Computed values

Calculations on the (P_Si–P_Si) defect complex in beta-trisilicon tetranitride (overall spin moment 0 μB when the defect charge is +2, 1 μB when it is +1) with HISS (remark: one charge is never the lowest (negative U); the pair isn't bound at some charges; such values missed their lab check) yield a PL band width W(0 K) for electron capture by the +2 state of 0.43 eV and an emission FWHM at 0 K for hole capture in charge state +1 of 0.80 eV.
Calculations on Cl on C's site next to interstitial C in 4H-SiC (P63mc) (on the hexagonal site of C, net spin 1 μB at charge 0 and 0 μB at charge -1) with hybrid DFT (HSE06) (remark: it has rearranged away from the named sites; such values missed their lab check) yield an emission FWHM at 0 K for hole capture in charge state -1 of 0.46 eV.
Calculations on the (Ta_Hf–Ba_Hf) defect complex in m-hafnium(IV) oxide (overall spin moment 0 μB when the defect charge is -1, 1 μB when it is -2) with DFT (r2SCAN) (remark: the host also self-traps holes; such values missed their lab check) yield an emission FWHM at 0 K for hole capture in charge state -2 of 0.48 eV.
Calculations on the (B_Si–Au_Si) defect complex in diamond cubic elemental silicon (overall spin moment 1 μB when the defect charge is +1, 2 μB when it is 0) with DFT (r2SCAN) (remark: the spin is unsure; such values missed their lab check) yield an emission FWHM at 0 K for hole capture in charge state 0 of 0.05 eV.
With hybrid DFT (HSE06), we obtain for B on Si's site next to a vacancy of Si in zinc-blende SiGe (F-43m) (an ordered alloy, net spin 1 μB at charge 0 and 2 μB at charge -1) (remark: the spin is unsure; such values missed their lab check) a PL band width W(0 K) for electron capture by the 0 state of 0.10 eV and an emission FWHM at 0 K for hole capture in charge state -1 of 0.06 eV.
Calculations on the point defect N_O in A-lanthanum sesquioxide (total magnetization (μB): 0 for q = +1, 1 for q = 0, metastable minimum for q = 0) with DFT (r2SCAN) (remark: one charge is never the lowest (negative U); the host also self-traps holes; such values missed their lab check) yield an emission FWHM at 0 K for hole capture in charge state 0 of 0.42 eV.
Calculations on the (F_i–Hf_Si) defect complex in α-quartz silicon(IV) oxide (P3221, trigonal) (total magnetization (μB): 1 for q = 0, 0 for q = -1, metastable minimum for q = -1) with HISS (remark: such values missed their lab check) yield a PL band width W(0 K) for electron capture by the 0 state of 0.77 eV and an emission FWHM at 0 K for hole capture in charge state -1 of 0.62 eV.
Calculations on the point defect Se_O in monoclinic gallium sesquioxide (O site type: 3 × Ga at mean 1.91 Å, spin polarization 1 μB at q = +1 and 0 μB at q = 0) with HISS (remark: one charge is never the lowest (negative U); such values missed their lab check) yield a PL band width W(0 K) for electron capture by the +1 state of 0.50 eV.
Calculations on the (V_N–Zn_Ga) defect complex in wurtzite gallium mononitride (P63mc, hexagonal) (overall spin moment 0 μB when the defect charge is +2, 1 μB when it is +1) with HISS (remark: one charge is never the lowest (negative U); such values missed their lab check) yield a PL band width W(0 K) for electron capture by the +2 state of 0.42 eV.
Calculations on Ga on As's site in zinc-blende GaAs (F-43m) (net spin 0 μB at charge 0 and 1 μB at charge -1) with DD-r2SCAN (remark: the spin is unsure; such values missed their lab check) yield a PL band width W(0 K) for electron capture by the 0 state of 0.21 eV and an emission FWHM at 0 K for hole capture in charge state -1 of 0.09 eV.
Calculations on the point defect Ag_C in cubic diamond (carbon) (overall spin moment 3 μB when the defect charge is 0, 2 μB when it is -1) with HISS (remark: the spin is unsure; such values missed their lab check) yield a PL band width W(0 K) for electron capture by the 0 state of 0.18 eV and an emission FWHM at 0 K for hole capture in charge state -1 of 0.16 eV.
Calculations on Ge on Al's site next to a vacancy of N in wurtzite AlN (P63mc) (net spin 1 μB at charge +1 and 0 μB at charge 0) with HISS (remark: such values missed their lab check) yield a PL band width W(0 K) for electron capture by the +1 state of 0.53 eV and an emission FWHM at 0 K for hole capture in charge state 0 of 0.53 eV.